Calculated properties

formula	symmetry	system	functional	remark	net unpaired spin inside the atomic Voronoi polyhedron [electrons]
baddeleyite-type hafnia	-	hydrogen-zirconium pair (H(i)–Zr(Hf)), charge 0, spin 1/2, about C1 symmetry, nucleus: Hf with 7 O at 2.05 to 2.25 Å, 3.53 Å from the atom with the most spin	r²SCAN on HSE06 geometries	this charge is never the stable one	0.013
gallium(III) phosphide	-	phosphorus-site tin, charge 0, spin 1/2, about C1 symmetry, nucleus: P with 4 Ga at 2.35 to 2.37 Å, 3.84 Å from the atom with the most spin	DD-PBE0 on HSE06 geometries	-	0.042
monoclinic zirconium dioxide	P21/c	fluorine-aluminum pair (F(i)–Al(Zr)), charge -1, spin 1/2, about C1 symmetry, nucleus: F with 3 Zr at 2.15 to 2.64 Å and 3 O at 2.40 to 2.44 Å, part of the defect, 2.4 Å from the atom with the most spin	r²SCAN on HSE06 geometries	this charge is never the stable one	0.000
zinc-blende SiGe	F-43m	Nb on Si's site, an ordered alloy, charge -1, spin 1, about Td symmetry, nucleus: Si with 4 Ge at 2.40 Å, 6.79 Å from the atom with the most spin, mean of 12 alike, the higher in isotropic coupling's size of 2 such	r²SCAN on HSE06 geometries	-	0.001